First-principles data

We ran PBEsol on Co3NiGe4 [C2/m, monoclinic] and found that its bulk modulus is 168 GPa.

When Rb2AgCl [Cmcm, orthorhombic] is calculated with PBEsol, the bulk modulus is 12 GPa.

When Hf10PdPt [C2/m, monoclinic] is calculated with PBEsol, the bulk modulus is 124 GPa.

When Ru2PdNi3GeSi2 [Ama2] is calculated with PET-OMat-S (machine-learned potential), the bulk modulus is 206 GPa.

We ran PET-OMat-S (machine-learned potential) on FePd4Mn4 [C2/m, monoclinic] (remark: not the ground state) and found that its bulk modulus is 115 GPa.

When TaPt2Ni [I4/mmm, tetragonal] is calculated with PBEsol, the bulk modulus is 282 GPa.

We ran HSE06 on NbTaGe [I4/mmm, tetragonal] and found that its bulk modulus is 190 GPa.

We ran PET-OMat-S (machine-learned potential) on Hf2MoSi2 [C2/m, monoclinic] and found that its bulk modulus is 162 GPa.

We ran rigid-ion Morse (force field) on Ca3SiO5 [I4/mcm, tetragonal] and found that its bulk modulus is 97 GPa.

When Mn2NiSn3 [Cmmm] is calculated with r2SCAN, the bulk modulus is 61 GPa.

When WCoNi2Si5 [Imm2] is calculated with PET-OMat-S (machine-learned potential), the bulk modulus is 161 GPa.

We ran BEEF-vdW on InAl3SbAs3 [Pmm2, orthorhombic] and found that its bulk modulus is 56 GPa.

When ScHfGa [P4/nmm, tetragonal] is calculated with PET-MAD-S 1.6 (machine-learned potential), the bulk modulus is 76 GPa.

When V4Pt5Pd [P4/mmm, tetragonal] is calculated with PET-MAD-S 1.6 (machine-learned potential), the bulk modulus is 224 GPa.

When Mg2LuSbO6 [R3] (on the lattice of Mg2ScSbO6) is calculated with r2SCAN, the bulk modulus is 190 GPa.

When InAl2C [P6_3/mmc, hexagonal] is calculated with PBEsol, the bulk modulus is 107 GPa.

When InGa2AlP4 [I-4, tetragonal] is calculated with r2SCAN, the bulk modulus is 84 GPa.

We ran MACE-MPA-0 (machine-learned potential) on RbAg2AuS2 [C2/m, monoclinic] (C2/m chemical order, 33% hetero-pairs) and found that its bulk modulus is 13 GPa.

When CoAl (Pm-3m) is measured, the bulk modulus is 162 GPa (CsCl type). We ran r2SCAN on CsCl-type CoAl (remark: doubtful) and found that its bulk modulus is 199 GPa.

We ran SevenNet-l3i5 (machine-learned potential) on Cu2Al [I4/mmm, tetragonal] (same cell size and shape as Ni2Al) and found that its bulk modulus is 166 GPa.

When Sc4Co3 [R-3m, rhombohedral] (same cell size and shape as Sc4Ir3) is calculated with SevenNet-0 (machine-learned potential), the bulk modulus is 54 GPa.

When Ta2FeIr3 [Cmmm] (on the lattice of V2FeIr3) is calculated with PBEsol, the bulk modulus is 492 GPa.

When ordered Ge0.2Si0.8C [P3m1, trigonal] (same cell size and shape as SnSi4C5) is calculated with PBEsol, the bulk modulus is 161 GPa.

When Ba2PtNi3 [R-3m, rhombohedral] is calculated with PBEsol, the bulk modulus is 94 GPa.